| formula | symmetry | method | result |
|---|---|---|---|
| Cu3In2PdZr2 | P-4m2, #115 | r2SCAN meta-GGA | E_f -0.4 eV per atom |
| BaRhTeO6 | P312 | r2SCAN meta-GGA | Rh-site μ_spin magnitude (incl. SOC) 0.50 Bohr magnetons |